perovskite polymorph of KTaO3, (001) film at +1% biaxial strain, space group Amm2, pseudocubic axes a ≤ b | PBEsol on r2SCAN+rVV10 geometries (remark: not checked against measurements) | a-axis Born effective charge averaged over the K atoms: 1.16 e | average Z*bb(K): 1.16 e | mean Z*cc(K): 1.16 e | a-axis Born effective charge averaged over the Ta atoms: 8.34 e | average Z*bb(Ta): 8.34 e | mean Z*cc(Ta): 8.71 e